Simulation summary

HSE06 (partly with r2SCAN force constants) + T-matrix and Boltzmann transport run on zinc-blende InP [F-43m], interstitial Na, charge +1, no free-carrier scattering, 1e20 defects/cm³ (remark: the same calculation in r2SCAN missed its lab check on dopants that give free carriers; the defect's scattering is probably a little low) finished: suppression of the phonon thermal conductivity at 300 K = 47 %, additional thermal resistivity at 300 K = 12 m K/kW